r2SCAN+rVV10 predicts that BiY8Sb3Te4 [R-3m] has an unscreened plasma frequency of 4.21 eV, a Fermi velocity v_F (rms) of 7.15 ×10⁵ m/s, an electrical resistivity times electron MFP of 20.7 ×10⁻¹⁶ Ω m², a lowest plasma frequency ω_p of 4.14 eV, a max. plasma freq. of 4.25 eV and a ρλ along the most favorable axis of 20.5 ×10⁻¹⁶ Ω m².

HSE06 predicts that TaLaSr2O6 [C2/m] has a calculated smallest direct gap of 5.44 eV, a calculated band-gap energy (incl. SOC) of 5.11 eV and a calculated SOC-corrected minimum direct gap of 5.36 eV.

r2SCAN predicts that V9Mo2 [C2/m] has an elastic modulus c46 of -30.1 GPa.

r2SCAN+rVV10 predicts that C12H18O7 [P-1] has an energy offset between the first and second valence bands of 0.00 eV.

r2SCAN+U gives Rb2MnCl2F2 [I4/mmm] an effective mass of electrons of 0.48 m0.

r2SCAN+rVV10 predicts that AlI4 [P-1] has a d_NN(Al–I) of 2.47 Å and an I–I nearest-neighbor distance of 2.74 Å.

r2SCAN gives Al5InSr4Ba [P-6m2] an unscreened plasma frequency of 2.45 eV, a Fermi velocity v_F (rms) of 3.49 ×10⁵ m/s, an electrical resistivity times electron MFP of 31.5 ×10⁻¹⁶ Ω m², a lowest plasma frequency ω_p of 2.35 eV, a max. plasma freq. of 2.64 eV and a ρλ along the most favorable axis of 31.5 ×10⁻¹⁶ Ω m².

r2SCAN predicts that Mo2ScB2 [P4/mbm] has a B–B nearest-neighbor distance of 1.83 Å, a d_NN(Mo–B) of 2.36 Å and a d_NN(Sc–B) of 2.49 Å.